Calculated properties

Task: estimate the HSE06 with spin-orbit coupling result for ordered Sn0.2Ge0.4Si0.4 in C2/m.
Answer: HSE06+SOC band gap 0.25 eV and E_inv (HSE06, negative for inverted bands) 0.41 eV

Q: What does HSE06 with spin-orbit coupling give for Rb2LiAlAs2 in Ibam?
A: The HSE06+SOC band gap is 2.45 eV and the E_inv (HSE06, negative for inverted bands) is 2.53 eV.